formula; system; functional; remark; Zn 2p3/2 core-level binding energy (CLBE, from the surface's pre-adsorption vacuum level, aligned to one measured peak) [eV]
clean (10-10) surface of wurtzite ZnO; "surface Zn atom (bonded to 3 O, and to C of the adsorbate; 0.3 Å above the adsorbate-free surface's top heavy atom) beside the adsorbed product of the step GaMe3 → GaMe2* + Me*, coverage 0.75 × 10¹⁴ cm⁻²"; PBEsol ΔSCF on r²SCAN+rVV10 geometries; "its lab check passed, but had no case like this; its calibration, in a metal, may not carry over; the product may have lower forms"; 1025.84